Simulation summary

RbKBrI in P4/mmm, substitutional sulfur impurity at the iodine site, 1/8 substitution
functional: PBEsol
substitutional energy: 2.75 eV

CsKO₈Cl₂ in R3̄m
functional: SevenNet-l3i5 (machine-learned potential)
elastic stiffness c44: 6.23 GPa
isotropic Poisson ratio (VRH): 0.350
speed of sound (longitudinal, polycrystalline): 2.572 km s⁻¹
polycrystalline transverse sound velocity: 1.237 km s⁻¹
Debye temperature (elastic): 156.1 K

Lu4Zr3O12 in P-1, neutral O vacancy (site 6 of 6), 38-atom cell
functional: PBE0
calculated maximum gap around the Fermi energy: 3.682 eV
calculated energy of the lowest unoccupied state relative to the highest occupied state: 2.733 eV

Ba3Ta2TiO9 in P-3m1
functional: HISS
V/N: 13.2 Å3/atom

Ag2CdSiSeTe3 in P1
functional: PBEsol
E_f: -0.16 eV atom⁻¹

SnSi₅N₈ in F4̄3m
functional: HSE06
me*: 0.44 m₀

InSb₃S₆ in Cmc2₁
functional: rVV10
remark: without LO-TO splitting
ω_max(Γ): 321 cm-1

La14YAl in P4/mmm, neutral La vacancy (site 2 of 5), 32-atom cell, from the pure elements
functional: HSE06
remark: doubtful: it includes the strain energy of another functional's geometry
E_form: 1.52 eV